{"formula": "Si(111) bearing one H on each top Si atom, 7.8 per nm² of these then exchanged for F", "case": "one impact of a neutral 25 eV Ar atom, perpendicular incidence, target point 0.1 Å from the highest Si, line 0.10 Å from F lying 1.6 Å above the top and 0.10 Å from Si lying at the top, substrate at 0 K, depth zero at the host's highest atom and negative above it", "xc": "r2SCAN molecular dynamics", "remark": "one trajectory, not a mean", "depth of the incident particle at 1.2 fs [angstrom]": -4.83, "depth of the incident particle at 7.1 fs [angstrom]": -4.18, "depth of the incident particle at 13 fs [angstrom]": -3.54, "depth of the incident particle at 20.5 fs [angstrom]": -2.86, "depth of the incident particle at 21.9 fs [angstrom]": -2.78, "depth of the incident particle at 51.2 fs [angstrom]": -2.59}